compound & space group & system & theory & remark & result \\
\hline
tetragonal Co$_3$Ni$_5$ & I$\bar{4}$m2 & - & PBEsol+DMFT & - & largest persistent d-electron local moment in the paramagnet 1.163 μ_B; max. instantaneous d moment 1.714 μ_B; effective mass enhancement 2.537 \\
orthorhombic FeIr$_3$Pd$_3$Pt & Pmm2 & - & PBEsol+DMFT & - & largest persistent d-electron local moment in the paramagnet 2.565 μ_B; max. instantaneous d moment 2.811 μ_B \\
Co9B2Ge4 & I-42m & +3% uniaxial strain along [001] & PBEsol+DMFT & - & largest persistent d-electron local moment in the paramagnet 0.290 μ_B; max. instantaneous d moment 1.428 μ_B; effective mass enhancement 1.573 \\
monoclinic Co$_4$MnPt & P2/m & uniaxially strained by +4.5% along [100] & PBEsol+DMFT & - & largest persistent d-electron local moment in the paramagnet 3.282 μ_B; max. instantaneous d moment 3.513 μ_B \\
tetragonal CoPt$_7$ & I4/mmm & - & PBEsol+DMFT & - & largest persistent d-electron local moment in the paramagnet 1.789 μ_B; max. instantaneous d moment 2.003 μ_B; effective mass enhancement 2.425 \\
VSnNbS6 & Cm & - & PBEsol+DMFT & - & largest persistent d-electron local moment in the paramagnet 0.715 μ_B; max. instantaneous d moment 1.879 μ_B; effective mass enhancement 1.531 \\
rhombohedral CrNi$_3$S$_6$ & R$\bar{3}$ & with the lattice vectors of CrMn$_3$S$_6$ & PBEsol+DMFT & - & largest persistent d-electron local moment in the paramagnet 2.191 μ_B; max. instantaneous d moment 2.739 μ_B \\
orthorhombic GaMnNO & Pca2$_1$ & - & PBEsol+DMFT & not the ground state & largest persistent d-electron local moment in the paramagnet 4.807 μ_B; max. instantaneous d moment 4.827 μ_B \\
tetragonal Al$_3$Co$_4$Ti & I4/mmm & - & PBEsol+DMFT & - & largest persistent d-electron local moment in the paramagnet 0.238 μ_B; max. instantaneous d moment 1.581 μ_B; effective mass enhancement 1.477 \\
Zr2NiBiP & P63/mmc & - & PBEsol+DMFT & - & largest persistent d-electron local moment in the paramagnet 0.048 μ_B; max. instantaneous d moment 0.996 μ_B; effective mass enhancement 1.038 \\
tetragonal Co$_5$Fe$_4$Pd$_4$ & I4/m & - & PBEsol+DMFT & - & largest persistent d-electron local moment in the paramagnet 2.509 μ_B; max. instantaneous d moment 2.754 μ_B \\
pyrochlore Mo$_2$O$_7$Y$_2$ & - & +1.6% [001] uniaxial strain, lateral dimensions fixed & PBEsol+DMFT & - & largest persistent d-electron local moment in the paramagnet 1.702 μ_B; max. instantaneous d moment 2.159 μ_B; effective mass enhancement 4.756 \\